- In$_4$HfGeSi$_2$O$_{14}$ (Cm, #8): optB88-vdW (remark: doubtful: it includes the strain energy of another functional's geometry) energy relative to the composition-weighted average of In$_2$GeSiO$_7$ and In$_2$HfSiO$_7$ in their Cm forms 9.150 meV/atom